G₀W₀@r2SCAN (with r2SCAN's spin-orbit coupling added) predicts that RbGaSb<sub>2</sub> (space group Cc) has a calculated E<sub>g</sub>^dir (G0W0+SOC) of 1.85 eV and a calculated E<sub>g</sub>,dir − E<sub>g</sub> (G0W0+SOC) of 0.08 eV.

DFT-r2SCAN predicts that Zr<sub>6</sub>Sn<sub>2</sub>Ge (space group P-62m) has an E<sub>form</sub> of -0.67 eV/atom.

r2SCAN+rVV10 gives Na2PbCl4 (space group P4/mmm) an E<sub>form</sub> of -1.75 eV/atom.

DFT-r2SCAN gives FeCo<sub>2</sub>Ga<sub>5</sub> (space group P4<sub>2</sub>/m) a volumetric mass density of 7.29 g/cm^3, a cohesive energy of 3.66 eV/atom and an electronic density of states at the Fermi level N(E<sub>F</sub>) of 0.234 per eV per atom.

DFT-r2SCAN gives Cu<sub>5</sub>ZnO<sub>8</sub> (space group I-4m2) a net magnetization of 0.00 μB/atom.

G0W0 with spin-orbit coupling predicts that cubic cesium lead trichloride has a calculated electronic band gap of 2.46 eV.

r2SCAN+D4 gives As<sub>2</sub>S<sub>3</sub>IBr<sub>2</sub> (space group P1) an atomic volume of 29.9 Å3/atom.

DFT-r2SCAN gives NiCuAl<sub>3</sub> (space group P3m1) an atomic volume of 14.0 Å3/atom.

DFT-PBEsol predicts that NaLi<sub>5</sub>(CO<sub>3</sub>)<sub>3</sub> (space group P1) (compare: mixture) has a volume calculated with the PBEsol functional of 9.75 Å3/atom and an E<sub>form</sub> at the PBEsol level of -1.911 eV/atom.

r2SCAN+rVV10 predicts that Li<sub>2</sub>MnZnP<sub>2</sub> (space group P4/nmm) has an atomic volume of 16.1 Å3/atom.

r2SCANh predicts that Ba<sub>2</sub>PdO<sub>3</sub> (space group Immm) has a calculated smallest direct gap of 1.75 eV and a volumetric mass density of 6.83 g/cm^3.

DFT-PBE predicts that SrIr<sub>2</sub>As<sub>2</sub> (space group I4/mmm) has an E<sub>form</sub> of -0.59 eV/atom.

DFT-r2SCAN predicts that Zr<sub>4</sub>C<sub>3</sub>O (space group Pm-3m) has a modulus of elasticity in shear of 173 GPa and a Young's modulus of 415 GPa.

PBE against the same mixture predicts that Ca<sub>2</sub>SbF<sub>4</sub> (space group P-3m1) (compare: mixture) has an E(compound) − E(competing-phase mixture) in DFT-PBE of 38 meV atom⁻¹.

DFT-PBE predicts that MnCo<sub>3</sub>NiAl<sub>3</sub> (space group R-3m) has an atomic volume of 11.8 Å3/atom.

DFT-r2SCAN predicts that Pd<sub>3</sub>CuSn<sub>8</sub> (space group Pm-3m) has an E<sub>form</sub> of -0.23 eV/atom.